DFT results

Compound  Symmetry  Case  Functional  Result
Mg3Sn2ZnO6  Pm  neutral vacancy on the tin sublattice (V_Sn) (site 1 of 2), 24-site supercell  GW (G0W0 from PBE)  theoretical E_gap (HOMO-LUMO) 1.610 eV
TiNiCu2  -  (001)-oriented film, thickness ≈ 10 Å, indexed as {001} in the underlying tetragonal cell, Co substituted for the outermost Cu  r2SCAN  mean density of states in a window of roughly ±0.2 eV centred on E_F 0.654 states/eV per atom